Simulation summary

compound  system  theory  remark  result
pristine In0.5Ga0.5As (110) facet  surface Ga atom (bonded to 3 As, and to Cl of the adsorbate; 0.6 Å below the adsorbate-free surface's top heavy atom) beside intact adsorbed HfCl4, 0.69 nm⁻² coverage  r2SCAN+rVV10  the alloy is an ordered stand-in  shortest bond length Ga-As 2.44 Å; longest bond length Ga-As 2.46 Å; bond length Ga-Cl (to the adsorbate) 2.50 Å
pristine GaAs (110) facet  surface Ga atom (bonded to 3 As, and to O of the adsorbate; 0.5 Å below the adsorbate-free surface's top heavy atom) beside intact adsorbed iPrOH, 0.74 nm⁻² coverage  r2SCAN+rVV10  -  shortest bond length Ga-As 2.43 Å; longest bond length Ga-As 2.45 Å; bond length Ga-O (to the adsorbate) 2.06 Å